Simulation summary

Ta2NbIn (space group P4/mmm), on the lattice of Zr2NbIn by HSE12 => calculated band gap 0.00 eV